Computed values

MgMoF5 [C2/c], Na substituting for Mg, 1 in 4
functional: r2SCAN
remark: not the ground state
substitution energy: 1.81 eV

Sn2IrZr6 [P-62m], Ga-for-Sn substitution, 1 in 6
functional: r2SCAN+SOC
remark: doubtful: it includes the strain energy of another functional's geometry
substitution energy: 0.26 eV

MoCoNi2Si5 [I-4m2], Ti substituting for Mo, 1 in 5
functional: HSE06
substitution energy: -1.90 eV

NiCo5S8 [F-43m], Au-for-Ni substitution, 1 in 4
functional: r2SCAN+rVV10
substitution energy: 1.34 eV